Computed values

At the DFT-PBEsol level, Bi at the Cu Σ3 (111)[1-10] symmetric tilt GB (fcc) (one impurity atom per 0.66 nm²) (remark: the same calculation in r2SCAN missed its lab check) shows an energy change on moving the solute from a substitutional site in bulk Cu to the most stable segregation site of 0.02 eV.